the gas-phase reaction HCl + cyclo[CH2SiH2CH2SiH2] → CH3SiH2CH2SiH2Cl (second reactant: a molecular model of a carbosilane ring of two Si; surface modeled: a low-k organosilicate) was studied in r2SCAN-D4//ωB97X-D3(BJ) (remark: not checked against measurements), where its activation enthalpy ΔH‡ at 298 K for the singlet pathway from isolated reactants equals 92.7 kJ/mol.
Within r2SCAN + Boltzmann transport with a constant relaxation time, CsCl-type CaPd (r2SCAN structure) (remark: this method missed its lab check on Hall coefficients for a constant mean free path) is found to have a weak-field ordinary Hall coefficient at 295 K of -4.03 ×10⁻¹⁰ m³/C.
Within DFT-r2SCAN, Se_O in zinc(II) oxide (neutral) is found to have a smallest eigenvalue of the on-site force-constant matrix of Se of 13.3 eV/Å², an on-site IFC of Se (intermediate axis) of 13.5 eV/Å² and a largest eigenvalue of the on-site force-constant matrix of Se of 13.5 eV/Å².
Pd_i in monoclinic hafnium dioxide in P21/c, #14 was studied in DD-RSH-CAM (remark: a lower state may be missing; this method missed its lab check on levels), where its FWHM at 300 K of the luminescence from hole capture by a centre of charge +1 equals 0.78 eV.
Within HSE06-D3(BJ)//r2SCAN+rVV10, bis(cyclopentadienyl)ruthenium adsorbed on a-Si3N4 with 4.3 NH2/nm² and 4.3 NH/nm² (1.16 nm² cell) (remark: not checked against measurements; one patch of a glass that a learned potential made; the slab has a lower form) is found to have an energy change on adsorption of the intact molecule (negative if bound) of -0.89 eV.
a single copper adatom on one pseudomorphic layer of Cu on Ru(0001) was studied in transition-state theory on PBEsol with r2SCAN+rVV10's prefactor (remark: not checked against measurements; the added element's arrangement is assumed; only a scale, as the barrier is under 3 kT), where its rate constant k_hop(100 °C) per path, easiest direction equals 1.4e+11 s⁻¹, its rate constant k_hop(250 °C) per path, easiest direction equals 3.2e+11 s⁻¹ and its rate constant k_hop(400 °C) per path, easiest direction equals 4.9e+11 s⁻¹.
Within DFT-r2SCAN, F trapped at a vacancy of Ni in NiSi in Pnma (F next to 2 Si) is found to have a minimum F-Si distance of 1.81 Å and a F–vacancy distance (vacancy on the nearest ideal Ni site) of 1.05 Å.
the gas-phase dissociation GaCl2(OMe)⁻ → GaCl2⁻ + OCH3 was studied in ωB97M-V//ωB97X-D3(BJ) (remark: not checked against measurements), where its fragmentation energy at 0 K equals 1.98 eV.
Within LAK on r2SCAN geometries, an In atom (bonded to 6 O; 3.71 Å from the defect) at an O vacancy holding two H (charge 0; as two H on metals; the missing O was bonded to 4 In; nearest metals In at 2.3 Å, In at 2.6 Å, In at 2.6 Å, In at 2.8 Å and Zn at 3.0 Å) in In-Zn-O in the amorphous phase (In:Zn at. ratio 1:2) (remark: such values missed their lab check, which had only other elements; a learned potential made the glass) is found to have a C_Q(¹¹⁵In) of 97 MHz.
The reaction Si-O + HF → Si-F + H-O of one molecule with one Si-O bond in hydrogen-free a-SiOC containing 9 at.% carbon (Si42C10O64 cell) (at one 1.7 Å bond picked for a low transition state, with the attacked Si bonded to 3 O and 1 C, and the leaving O to 2 Si at an angle of 125° to the bond) was studied in r2SCAN+rVV10 (remark: not checked against measurements; the glass is a bond-switching model), where its ΔE(free molecule + empty glass → pre-reaction complex) equals -0.43 eV.
Within HSE06 on r2SCAN geometries, an O vacancy (charge +1; the missing O was bonded to 2 Ga and 1 Zn; nearest metals Zn at 1.8 Å, Ga at 1.8 Å, Ga at 2.8 Å, Ga at 3.7 Å and In at 3.9 Å) in a-InGaZnO4 (low density, 5.24 g/cc) (remark: not checked against measurements; a learned potential made the glass; this form is never the stable one in HSE06) is found to have an overall ESR hyperfine broadening from In, Ga and H nuclei (standard deviation σ) of 87.8 mT, a standard deviation of the full EPR spectrum due to In, Ga and H hyperfine splittings excluding the largest-contributing nucleus of 14.6 mT and an effective fraction of the ~170-atom cell over which the spin is delocalised (participation ratio) of 0.028.
Within DFT-r2SCAN, an O atom (bonded to 3 Ga; 2.48 Å from the defect) at interstitial H (charge -1; as H on metal; nearest metals Ga at 1.7 Å, Ga at 2.0 Å, Ga at 2.5 Å, Zn at 2.9 Å and Ga at 3.1 Å) in Ga-Zn-O in the amorphous phase (Ga:Zn at. ratio 5:1) (remark: such values missed their lab check; a learned potential made the glass; usually not the lowest form at this charge) is found to have a ¹⁷O QCC (C_Q) of 6.07 MHz and a quadrupole asymmetry parameter η of 0.52.
Zr_Mo in 3R-molybdenum(IV) sulfide was studied in r2SCAN+rVV10 with HSE06 band edges (remark: a further charge may be stable), where its highest stable charge state equals 0.00 e and its lowest stable charge state equals -2 e.
ZrO2 in space group Pca2₁ (No. 29) ((001) film at +1% biaxial strain, single domain, axis 1 the long one and 3 along the polarization as counted from fluorite) was studied in r2SCAN+rVV10 (remark: not checked against measurements), where its e33 equals -1.98 C m⁻², its e31 equals -2.26 C m⁻², its e32 equals -2.01 C m⁻², its e15 equals -0.39 C m⁻² and its e24 equals 0.66 C m⁻².
Within rev-vdW-DF2 on r2SCAN+rVV10 geometries, single Co atom on freestanding pristine monolayer 1T-HfSe2 (remark: the same calculation in r2SCAN+rVV10 missed its lab check) is found to have an adsorption energy at the most stable site, relative to the isolated atom (positive = bound) of 4.00 eV and a saddle-point energy for permeation relative to the free atom of -2.38 eV.
Within LDA on r2SCAN geometries, glide on (110) with slip vector 1/2[1-10] in cubic aluminium antimonide in F-43m, #216 (remark: not checked against measurements) is found to have an unstable SFE with out-of-plane relaxation only of 1098 mJ/m².
Within DFT-HSE06, Re substitutional at the Hf site of freestanding single-layer 1T-HfS2 (remark: a hybrid suits the metal reservoir poorly; a lower bound, as the guest's own compounds aren't counted; not checked against measurements) is found to have an E^f[D^0] at the Hf-rich limit, with hcp Re as the Re reservoir of 4.63 eV and an E^f[D^0] at the S-rich limit, with hcp Re as the Re reservoir of -0.68 eV.
Cl substituting for one Al atom at a depth of 5.4 Å in Al-terminated Al3Ti(110) was studied in rev-vdW-DF2 (remark: this method missed its lab check on pure metals), where its energy to replace one aluminum atom with chlorine, referred to gaseous HCl less half a molecule of H2 and to solid aluminum equals 2.04 eV.
Within PBEsol ΔSCF on r2SCAN+rVV10 geometries, a surface O atom (bonded to 4 La; 0.8 Å below the adsorbate-free surface's top heavy atom; one of 3 alike) beside the adsorbed product of the step HfCl4 → HfCl3* + Cl* on hexagonal La2O3 with a bare (0001) surface (coverage 0.83 per nm²) (remark: its lab check passed, but had no case like this; the substrate's O line converged slowly; the product may have lower forms; a little less sure, as it converged slowly) is found to have an O 1s core-level shift with respect to the substrate line of -0.10 eV.
Within PBE0-D3(BJ), the gas-phase reaction Zr(iBu)Cl3 → ZrHCl3 + Me2C=CH2 (remark: not checked against measurements) is found to have a reaction enthalpy change, ΔH_rxn (298 K) of 135.8 kJ/mol and an entropy change of the reaction at 298 K and 1 bar of 170 J/(mol K).
polar orthorhombic HfO2 (space group 29) with cation-site Y at 12.5% and compensating O vacancies on 3.12% of the O sublattice (stress-free, one quasi-random Hf28Y4O62 cell) was studied in DFT-r2SCAN (remark: not checked against measurements), where its average high-frequency dielectric constant ε∞ equals 4.56.
the gas-phase dissociative electron attachment e⁻ + HfCl(NMe2)3 → Hf(NMe2)3 + Cl⁻ was studied in B2GP-PLYP-D3(BJ)//ωB97X-D3(BJ) (remark: not checked against measurements), where its thermodynamic threshold (T = 0 K) equals 2.21 eV.
layered hexagonal (held flat) GaN with In on 4.17% of the cation sites (stress-free, one quasi-random Ga46In2N48 cell) was studied in DFT-PBEsol (remark: not checked against measurements), where its unit-cell dimension a equals 3.323 Å and its c-axis lattice parameter equals 4.745 Å.
Within rev-vdW-DF2//r2SCAN+rVV10, the reaction Cu* + H(Me2amd)(g) → Cu(Me2amd)* + 0.5 H2(g) (Me2amd = N,N'-dimethylacetamidinate) at the added Cu atom (originally bonded to 3 Cu) on Cu(111) with an adatom (1.37 nm² cell) (remark: not checked against measurements) is found to have a reaction energy of ligand uptake of -0.83 eV.
Within PBEsol + Boltzmann transport with electron-phonon scattering, hexagonal InNbS2 in P-6m2, #187 (remark: the same calculation in r2SCAN missed its lab check) is found to have a ρph along the a axis at 295 K of 54.7 uOhm cm, a phonon-limited electrical resistivity along c at 295 K of 50.3 uOhm cm, an electron-phonon resistivity ρe-ph at 295 K (inverse of the orientationally averaged conductivity) of 53.2 uOhm cm and an electron mean free path λ at 295 K, from the ρλ product and the phonon-limited resistivity of 5.49 nm.
the gas-phase reaction between Zn(C2H5)2 and CH3 yielding Zn(CH3CH)(C2H5) and CH4 by abstraction was studied in r2SCAN-D4//ωB97X-D3(BJ), where its enthalpy change from reactants to products at 298 K equals -43.6 kJ/mol.
the gas-phase silylation InCp + SiH4 → In(SiH3) + CpH was studied in transition-state theory with Eckart tunneling on ωB97M-V//ωB97X-D3(BJ) (remark: not checked against measurements), where its log10 of the reaction efficiency k/k_coll at 100 °C in the high-pressure limit equals -31.8, its log10 of the reaction efficiency k/k_coll at 200 °C in the high-pressure limit equals -25.8, its log10 of the reaction efficiency k/k_coll at 300 °C in the high-pressure limit equals -21.8 and its log10 of the reaction efficiency k/k_coll at 400 °C in the high-pressure limit equals -18.9.
the Σ5 (210)[001] symmetric tilt coincidence-site-lattice boundary in CsCl-type RuAl with Cl occupying the Al site (substituting for Al 2.1 Å from the boundary plane, one solute atom per 1.19 nm²) was studied in DFT-r2SCAN (remark: not checked against measurements), where its ΔE_seg from a substitutional site in bulk RuAl (negative = attractive) equals -0.49 eV.
gaseous SnH3(OMe) (name: trihydrido(methoxo)tin) was studied in ωB97X-D3(BJ), where its distance from the Sn centre to the nearest ligand H atom equals 1.693 Å, its largest Sn–H separation between centre and ligand equals 1.704 Å, its distance between Sn and O equals 1.964 Å, its minimum bond angle θ(H–Sn–H) equals 111 degrees, its largest hydrogen–tin–hydrogen bond angle equals 113 degrees and its θ_min(H–Sn–O) equals 104 degrees.
Within transition-state theory on optB88-vdW//r2SCAN+rVV10, the reaction O-H* + MoO2Cl2 → O-MoO2Cl* + HCl at a full inhibitor layer of hexamethyldisilazane (bound by SiMe3(NHSiMe3) + H* → SiC3H9* + SiC3H11N; 2.7 per nm²) on amorphous Al2O3 surface bearing 7.2 OH groups per nm² (1.11 nm² cell, gas at 10 Pa) (remark: not checked against measurements; from a constrained structure, not a true saddle; one patch of a glass that a learned potential made; the products lie above the transition state; the slab has a lower form; with estimated vibrations) is found to have an Arrhenius activation energy of the surface reaction starting from the adsorbed state at 400 °C of 0.54 eV, a lg(k/s⁻¹) for the reaction starting from the adsorbed state, 400 °C of 9.2 and a lg of the reactive collision probability at the surface at 400 °C of -4.4.
Within r2SCAN-D4/SMD//B3LYP-D4 with no outer waters, the aqueous equilibrium [BiF2(H2O)5]⁺ + F⁻ ⇌ [BiF3(H2O)2] + 3 H2O (remark: the same calculation in ωB97M-V/SMD missed its lab check; the method's mean absolute error on like measurements is 8.8 log units) is found to have a log10 of the stability constant at 25 °C of 20.3.
Within PBEsol + Boltzmann transport with a constant relaxation time, orthorhombic CuSiZr in Pnma, #62 (r2SCAN structure, axes b < a < c) (remark: the same calculation in r2SCAN missed its lab check on Hall coefficients for a constant mean free path) is found to have an initial slope dρ_H/dB of the ordinary Hall resistivity for B ∥ a at 295 K (negative if electron-like) of 3.43 ×10⁻¹⁰ m³/C, an ordinary Hall coefficient for B ∥ b and ωcτ ≪ 1 at 295 K (RH < 0 for electrons) of 4.58 ×10⁻¹⁰ m³/C, an initial slope dρ_H/dB of the ordinary Hall resistivity at 295 K for B ∥ c (negative if electron-like) of 2.91 ×10⁻¹⁰ m³/C and a directional mean of the ordinary Hall coefficient for ωcτ ≪ 1 at 295 K (RH < 0 for electrons) of 3.64 ×10⁻¹⁰ m³/C.